Calculated properties

r²SCAN + T-matrix and Boltzmann transport gives zirconium at the silicon position in β-Si<sub>3</sub>N<sub>4</sub> (P6<sub>3</sub>/m) (neutral charge state, defect density 1×10²⁰ cm⁻³) (remark: this method missed its lab check; this method makes the pure crystal's conductivity far too high) a mean phonon-defect scattering rate from the force-constant change alone (2 THz) of 1.4 ns⁻¹, a mean phonon-defect scattering rate from the force-constant change alone (3 THz) of 17 ns⁻¹, a mean phonon-defect scattering rate from the force-constant change alone (4 THz) of 37 ns⁻¹, a mean phonon-defect scattering rate from the force-constant change alone (6 THz) of 180 ns⁻¹, a mean phonon-defect scattering rate from the force-constant change alone (8 THz) of 150 ns⁻¹ and a mean phonon-defect scattering rate from the force-constant change alone (12 THz) of 100 ns⁻¹.